Calculated properties

When the band of the antisymmetric C-H stretch of CH3 bonded to O (6 modes per cell) at the reacting site before the step O-Hf(OMe)3* + H2O → O-Hf(OH)(OMe)2* + MeOH (earlier: Hf(OMe)4 monomer binds at O-H and loses OMe as MeOH) on α-cristobalite SiO2(101) slab bearing 4.9 single silanols (≡Si-OH) per square nanometer of surface (computational cell 1.6 nm² in area) is calculated with r²SCAN+rVV10 (remark: such values missed their lab check in r2SCAN+rVV10), the lower end of the band's harmonic frequency range is 3053 cm⁻¹ and the position of the band's highest-lying mode in the harmonic approximation is 3075 cm⁻¹.